Simulation summary

| Formula | Symmetry | Method | Result |
|---|---|---|---|
| BaRh2Bi2 | P21/m | r2SCAN+rVV10 | nearest-neighbour bond length d(Rh–Bi) 2.71 Å; nearest-neighbour bond length d(Ba–Rh) 3.20 Å |
| C14H15NO6 | P-1 | r2SCAN+rVV10 | nearest-neighbour bond length d(C–H) 1.08 Å; nearest-neighbour bond length d(C–O) 1.21 Å; nearest-neighbour bond length d(O–N) 1.23 Å; nearest-neighbour C–C distance 1.34 Å |
| Y4MgZn2Ga | R-3m | DFT (r2SCAN) | nearest-neighbour bond length d(Y–Ga) 3.00 Å; nearest-neighbour bond length d(Y–Zn) 3.02 Å; nearest-neighbour bond length d(Y–Mg) 3.19 Å |
| CaMgAuGa | Cmc21 | DFT (r2SCAN) | nearest-neighbour bond length d(Au–Ga) 2.68 Å; nearest-neighbour bond length d(Mg–Au) 2.71 Å; nearest-neighbour bond length d(Ca–Au) 2.95 Å |
| Sc5W2C7 | Cmmm | DFT (r2SCAN) | nearest-neighbour C–C distance 1.34 Å; nearest-neighbour bond length d(W–C) 2.04 Å; nearest-neighbour bond length d(Sc–C) 2.29 Å |
| LiSrRhH6 | F-43m | DFT (r2SCAN) | nearest-neighbour bond length d(Rh–H) 1.65 Å; nearest-neighbour bond length d(Li–H) 2.58 Å; nearest-neighbour bond length d(Sr–H) 2.58 Å |
| BiPO4 | I41/amd | DFT (r2SCAN) | nearest-neighbour bond length d(P–O) 1.55 Å; nearest-neighbour bond length d(Bi–O) 2.42 Å |
| CuAu | C2/m | DFT (r2SCAN) | nearest-neighbour Cu–Cu distance 2.56 Å; nearest-neighbour bond length d(Cu–Au) 2.68 Å |
| BaAuGa2Sn | Imm2 | DFT (r2SCAN) | nearest-neighbour bond length d(Au–Ga) 2.58 Å; nearest-neighbour bond length d(Au–Sn) 2.77 Å; nearest-neighbour bond length d(Ba–Ga) 3.51 Å |
| C13H10BrN3O3 | P-1 | r2SCAN+rVV10 | nearest-neighbour bond length d(H–N) 1.04 Å; nearest-neighbour bond length d(C–H) 1.08 Å; nearest-neighbour bond length d(C–O) 1.22 Å; nearest-neighbour bond length d(C–N) 1.33 Å; nearest-neighbour C–C distance 1.38 Å; nearest-neighbour bond length d(C–Br) 1.88 Å |
| RhAuSb4 | P21/c | DFT (r2SCAN) | nearest-neighbour bond length d(Rh–Sb) 2.62 Å; nearest-neighbour bond length d(Au–Sb) 2.76 Å |
| Li3TiPt4 | I4/mmm | DFT (r2SCAN) | nearest-neighbour bond length d(Li–Pt) 2.54 Å; nearest-neighbour bond length d(Ti–Pt) 2.61 Å |